[DFT-r2SCAN] Th3Be2Ge3H in P-62m, No. 189: room-temperature resistivity = 67.8 μΩ cm